{"formula": "Li2OsO4", "sg": "C2/m", "xc": "r2SCAN meta-GGA", "crystallographic density Dx [g/cm^3]": 5.77, "decomposition energy (negative if stable) [meV/atom]": 45, "cohesive energy of the solid [eV atom⁻¹]": 4.83}
{"formula": "Zr6Ti4Sb7 (zirconium titanium antimonide)", "sg": "No. 162", "xc": "r2SCAN meta-GGA", "crystallographic density Dx [g/cm^3]": 7.39, "decomposition energy (negative if stable) [meV/atom]": 26, "cohesive energy of the solid [eV atom⁻¹]": 4.88, "density of states at the Fermi energy [per eV per atom]": 0.65}
{"formula": "PbLaLuS4 (lead lanthanum lutetium sulfide)", "sg": "No. 62", "xc": "r2SCAN meta-GGA", "crystallographic density Dx [g/cm^3]": 6.19, "cohesive energy of the solid [eV atom⁻¹]": 5.19}
{"formula": "RbTiO2(OH)", "sg": "Pm", "xc": "r2SCAN meta-GGA", "crystallographic density Dx [g/cm^3]": 3.60, "decomposition energy (negative if stable) [meV/atom]": 47, "cohesive energy of the solid [eV atom⁻¹]": 5.12}
{"formula": "LaH (lanthanum hydride)", "sg": "No. 166", "xc": "r2SCAN+rVV10", "crystallographic density Dx [g/cm^3]": 5.18, "decomposition energy (negative if stable) [meV/atom]": 120, "cohesive energy of the solid [eV atom⁻¹]": 3.73, "density of states at the Fermi energy [per eV per atom]": 0.66}
{"formula": "K2BaO2", "sg": "P-3m1", "xc": "r2SCAN+rVV10", "crystallographic density Dx [g/cm^3]": 3.96, "decomposition energy (negative if stable) [meV/atom]": 40, "cohesive energy of the solid [eV atom⁻¹]": 3.77}
{"formula": "Sr2ZnN2", "sg": "I4/mmm", "xc": "r2SCAN+rVV10", "crystallographic density Dx [g/cm^3]": 4.76, "decomposition energy (negative if stable) [meV/atom]": -149, "cohesive energy of the solid [eV atom⁻¹]": 3.80}
{"formula": "KSrP (potassium strontium phosphide)", "sg": "No. 62", "xc": "r2SCAN+rVV10", "crystallographic density Dx [g/cm^3]": 2.78, "decomposition energy (negative if stable) [meV/atom]": -53, "cohesive energy of the solid [eV atom⁻¹]": 3.07}